Simulation summary

formula	system	method	remark	reaction energy for uptake of the ligand [eV]
HfF4(-111)	reaction Hf(NMe2)2* + F* + Ga(NMe2)3(g) → Hf(NMe2)3* + GaF(NMe2)2(g) at a top Hf atom (originally bonded to 6 F), 1.78 nm² cell	HSE06-D3(BJ)//r2SCAN+rVV10	not checked against measurements; a state may be metastable	0.45
fluorinated monoclinic ZrO2(-111), with 18.0 F per nm²	reaction Zr* + F* + CF3COOH(g) → Zr(CF3COO)* + HF(g) at a top Zr atom (originally bonded to 6 F; already out on the surface, 6.4 Å from its lattice site), in a rebuilt form of the surface, 1.33 nm² cell	RPBE//r2SCAN+rVV10	not checked against measurements; a state may be metastable; the surface has many rebuilt forms, and lower ones may exist; the surface is metastable, as it has a lower form	0.86
bare bixbyite Y2O3(111)	reaction YCl3* + en(g) → YCl3(en)* (en = ethylenediamine) at a top Y atom (originally bonded to 5 O), 1.94 nm² cell	ωB97M-V//r2SCAN+rVV10	not checked against measurements; a state may be metastable	-1.03
amorphous ZrF4	reaction Zr* + F* + CH3OH(g) → Zr(OCH3)* + HF(g) at a top Zr atom (originally bonded to 6 F), lateral cell area of 1.39 nm²	r2SCAN+rVV10	not checked against measurements; one site of one small amorphous model	0.03
(01-12) surface of GaF3 with one extra GaF3 unit	reaction GaI2* + F* + SiI4(g) → GaI3* + SiFI3(g) at the added Ga atom (originally bonded to 6 F), lateral cell area of 2.01 nm²	r2SCAN+rVV10	not checked against measurements; a state may be metastable	-0.53
ScF3(100) at its fivefold site	reaction Sc(N2H4)* + N2H4(g) → Sc(N2H4)2* at a top Sc atom (originally bonded to 5 F), lateral cell area of 1.62 nm²	ωB97M-V//r2SCAN+rVV10	not checked against measurements; a state may be metastable; includes a rearrangement of the surface	-1.16
chlorinated (-111)-oriented slab of monoclinic HfO2 with 9.2 × 10¹⁴ chlorine atoms per cm²	reaction Hf(CH3COO)2* + Cl* + CH3COOH(g) → Hf(CH3COO)3* + HCl(g) at a top Hf atom (originally bonded to 4 O and 3 Cl), lateral cell area of 1.31 nm²	HSE06-D3(BJ)//r2SCAN+rVV10	not checked against measurements; includes the strain of a crowded layer; may include a rearrangement of the surface	-0.69
α-AlF3(01-12) at the hexacoordinated surface site	reaction Al(C2H5)2* + F* + Zn(C2H5)2(g) → Al(C2H5)3* + ZnF(C2H5)(g) at a top Al atom (originally bonded to 6 F), lateral cell area of 1.92 nm²	RPBE//r2SCAN+rVV10	not checked against measurements; a state may be metastable	1.49
SnF4(001)	reaction Sn(HCOO)2* + F* + HCOOH(g) → Sn(HCOO)3* + HF(g) at a top Sn atom (originally bonded to 6 F), lateral cell area of 1.65 nm²	r2SCAN+rVV10	not checked against measurements	0.06
amorphous HfOF2	reaction Hf(C2H5)3* + F* + Zn(C2H5)2(g) → Hf(C2H5)4* + ZnF(C2H5)(g) at a top Hf atom (originally bonded to 6 F), lateral cell area of 1.39 nm²	HSE06-D3(BJ)//r2SCAN+rVV10	not checked against measurements; one site of one small amorphous model	1.73
anatase TiO2(101) without adsorbates	reaction Ti(tfac)2* + Htfac(g) → Ti(tfac)3* + H* (on O) (tfac = trifluoroacetylacetonate) at a top Ti atom (originally bonded to 5 O), lateral cell area of 1.55 nm²	r2SCAN+rVV10	not checked against measurements; a state may be metastable; crowded by its periodic images	-0.81
bare Cr2O3(01-12)	reaction Cr* + CH3COOH(g) → Cr(CH3COO)* + H* (on O) at a top Cr atom (originally bonded to 5 O), 1.32 nm² cell	rev-vdW-DF2//r2SCAN+rVV10	not checked against measurements	-2.26